Calculated properties

Y2ZrIr3 (P4/mmm), -1% biaxial strain in the (001) plane | PET-MAD-S 1.6 (machine-learned potential) | elastic strain energy: 1.970 meV atom⁻¹ | mean in-plane stress (negative in compression): -1.676 GPa
LaY2Co2B2O3 (I4/mmm), under biaxial strain of +1% in the (001) plane, other dimensions fixed | PET-OMat-S (machine-learned potential) | elastic strain energy: 2.590 meV atom⁻¹ | mean in-plane stress (negative in compression): 3.230 GPa
AgZnGaS3 (Cm), +2% biaxial strain in the (001) plane, other dimensions held | PET-OMAD-S (machine-learned potential) | elastic strain energy: 7.467 meV atom⁻¹ | mean in-plane stress (negative in compression): 2.809 GPa
CdGa4Sb4Se (R3m), (0001)-plane biaxial strain: +1.6% | DFT-PBEsol | elastic strain energy: 4.551 meV atom⁻¹ | mean in-plane stress (negative in compression): 1.669 GPa
Li2CaZrAs4 (P4mm), (110)-plane biaxial strain: -0.75% | MACE-MPA-0 (machine-learned potential) | elastic strain energy: 0.850 meV atom⁻¹ | mean in-plane stress (negative in compression): -0.964 GPa
V3Ru2 (P4/mmm), -1% biaxial strain in the (110) plane | DFT-r2SCAN (remark: doubtful) | elastic strain energy: 3.566 meV atom⁻¹
In2Ga3P4As (Cm), +2% uniaxial strain along [100] | GFN1-xTB (tight binding) | elastic strain energy: 3.014 meV atom⁻¹ | longitudinal stress in uniaxial tension (+) or compression (−): 2.032 GPa
delafossite LaCuO2, (10-10)-plane biaxial strain: -1.6% | DFT-PBEsol | elastic strain energy: 5.927 meV atom⁻¹ | mean in-plane stress (negative in compression): -3.250 GPa
CaAu2Sn7 (I4/mmm), +1.5% uniaxial strain along [001] | DFT-PBEsol (remark: doubtful) | elastic strain energy: 0.299 meV atom⁻¹
C6H4ClNO (P21), (100)-plane biaxial strain: -2% | CHGNet 0.3.0+D3(BJ) (machine-learned potential) | elastic strain energy: 0.560 meV atom⁻¹ | mean in-plane stress (negative in compression): -0.308 GPa
Sr2MgO2I2 (C2/m), (001)-plane biaxial strain: +2% | DFT-PBEsol | elastic strain energy: 5.138 meV atom⁻¹ | mean in-plane stress (negative in compression): 1.677 GPa
ordered KInS1.5Te0.5 (C2), (010)-plane biaxial strain: +1% | DFT-PBEsol | elastic strain energy: 0.683 meV atom⁻¹ | mean in-plane stress (negative in compression): 0.376 GPa
MgPdAu6 (I4/mmm), under biaxial strain of -2.4% in the (001) plane, other dimensions fixed | PET-OMat-S (machine-learned potential) | elastic strain energy: 18.09 meV atom⁻¹ | mean in-plane stress (negative in compression): -7.451 GPa
Ba2HgSbBi (Cmc21), under biaxial strain of +1.5% in the (001) plane, other dimensions fixed | DFT-PBEsol | elastic strain energy: 3.956 meV atom⁻¹ | mean in-plane stress (negative in compression): 1.187 GPa
AlNbO4 (P21212), (100)-plane biaxial strain: -1% | vdW-DF-cx | elastic strain energy: 2.145 meV atom⁻¹ | mean in-plane stress (negative in compression): -3.363 GPa
BaAl2O4 (P6322), +1.2% biaxial strain in the (0001) plane | rigid-ion Morse (force field) | elastic strain energy: 2.188 meV atom⁻¹ | mean in-plane stress (negative in compression): 1.938 GPa